An H atom (neighbours Ga at 1.58 Å (which has 3 O), Zn at 1.90 Å (3 O); nearest O at 2.49 and 2.65 Å) at an O vacancy with one H 4.1 Å away (charge -1; as H on metal; the missing O was bonded to 2 Ga and 1 Zn; the metals nearest to the vacant site are Zn at 1.3 Å, Ga at 1.4 Å, Ga at 2.5 Å, Ga at 3.3 Å and Ga at 3.7 Å) in amorphous Ga-Zn mixed oxide with a molar Ga-to-Zn ratio of 2:1 was studied in LAK on r2SCAN geometries (remark: such values missed their lab check, which had only other elements; a learned potential made the glass; metals trap two of the electrons; includes a lasting rearrangement of the glass), where its ²H NMR quadrupolar coupling parameter C_Q equals 0.074 MHz and its electric-field-gradient (EFG) asymmetry η equals 0.23.
An H atom (neighbours Zn at 1.85 Å (which has 4 O), In at 1.87 Å (4 O), In at 2.45 Å (3 O); nearest O at 2.57 and 2.58 Å) at an O vacancy holding one H (charge -1; as H on metal; the missing O was bonded to 2 In and 1 Zn; nearest metals In at 1.7 Å, Zn at 1.8 Å, In at 2.6 Å, Zn at 2.8 Å and In at 3.0 Å) in amorphous In-Zn mixed oxide with a molar In-to-Zn ratio of 1:5 was studied in LAK on r2SCAN geometries (remark: such values missed their lab check, which had only other elements; a learned potential made the glass; it may ionize in a larger cell; metals trap two of the electrons, and in HSE06 such forms are almost never as stable as charge +1), where its ²H NMR quadrupolar coupling parameter C_Q equals 0.048 MHz and its electric-field-gradient (EFG) asymmetry η equals 0.30.
Within LAK on r2SCAN geometries, an H atom (neighbours Zn at 1.71 Å (which has 4 O), Ga at 1.74 Å (4 O); nearest O at 2.37 and 2.50 Å) at interstitial H (charge -1; as H on metal; nearest metals Zn at 1.7 Å, Ga at 1.7 Å, Zn at 2.5 Å, Ga at 2.9 Å and Ga at 3.1 Å) in amorphous Ga-Zn oxide (Ga:Zn = 5:1) (remark: such values missed their lab check, which had only other elements; a learned potential made the glass; usually not the lowest form at this charge; the sign means little, as η is near 1) is found to have a ²H NMR quadrupolar coupling parameter C_Q of 0.045 MHz and an electric-field-gradient (EFG) asymmetry η of 0.90.